Compound & Symmetry & System & Method & Remark & Result \\
\hline
palladium monosilicide & Pnma & MnP-type structure, axes b < a < c, in tension along [001], other stresses relaxed & r²SCAN & - & frequency of the softest non-translational phonon mode in a small supercell under 12.5% tensile strain (negative values denote imaginary modes) 1.81 THz \\
Al₃Ni₂ & P3̄m1 & D513 structure, in tension along [2-1-10], other stresses relaxed & r²SCAN & past the first instability in r2SCAN & frequency of the softest non-translational phonon mode in a small supercell under 17.5% tensile strain (negative values denote imaginary modes) -2.04 THz; frequency of the softest non-translational phonon mode in a small supercell under 20% tensile strain (negative values denote imaginary modes) -2.98 THz \\